Computed values

| crystal | system | functional | remark | E_vac − E_CBM [eV] |
|---|---|---|---|---|
| ordered AlTe0.5Se0.5 | 2D sheet, under an in-plane biaxial strain of -1% | DFT (LDA) | - | 3.9 |
| BiSbTe3 | sheet, -1.5% biaxial strain in its plane | DFT-PBEsol | - | 4.1 |
| ZnCl2 | sheet | revPBE+D3(BJ) | - | 3.1 |
| SnO2 | sheet, +1% uniaxial strain in its plane, at right angles to a shortest lattice vector | rSCAN | - | 5.5 |
| HfSSe | 2D sheet, uniaxially strained by +3.2% along a shortest lattice vector, transverse dimensions unchanged | DFT-r2SCAN | doubtful | 4.9 |
| BiScSTe2 | sheet, +1% biaxial strain in its plane | DFT-r2SCAN | doubtful | 5.2 |
| PtSSe | 2D sheet, under an in-plane biaxial strain of +2% | LDA+SOC | doubtful | 5.1 |
| OPb | 2D sheet, uniaxially strained by +2% along a shortest lattice vector, transverse dimensions unchanged | DFT-r2SCAN | - | 1.9 |
| BrHfN | 2D sheet | MS2 | - | 4.1 |
| CdI2 | 2D sheet | PBE+D2 | - | 3.8 |
| Bi2S3 | 2D sheet | HSEsol | - | 5.3 |
| BiSbSeTe2 | 2D sheet, -3% uniaxial strain along the shortest lattice vector | DFT-PBEsol | - | 4.3 |
| MoS2 | 2D sheet | DFT-PBEsol | - | 4.2 |
| CdH4MgO4 | 2D sheet, under an in-plane biaxial strain of +4% | DFT (LDA) | - | 2.0 |
| ordered PbS0.5Se0.5 | 2D sheet, in-plane uniaxial ε = +1%, ⊥ shortest lattice translation | DFT (LDA) | doubtful | 3.4 |
| CaH2O2 | 2D sheet, keeping the CdH2O2 lattice | LDA+U | - | 1.3 |
| GaS | 2D sheet | DFT-r2SCAN | - | 3.6 |
| PtSe6Zr2 | 2D sheet | DFT-r2SCAN | - | 4.8 |
| InSbSe3 | 2D sheet | MS2 | doubtful | 4.5 |
| SeTeV | 2D sheet | DFT-PBE | - | 5.0 |
| Ga6SSe2Te3 | 2D sheet, under an in-plane biaxial strain of +1% | DFT-PBE | doubtful | 4.2 |
| BiSbSe2Te | sheet, +4% uniaxial strain along a shortest lattice vector, other dimensions held | DFT-PBEsol | - | 5.1 |
| S2Zr | 2D sheet | HSE06@PBE | - | 5.5 |
| HfSSe3Sn | 2D sheet, under an in-plane biaxial strain of -1.5% | DFT-r2SCAN | - | 6.1 |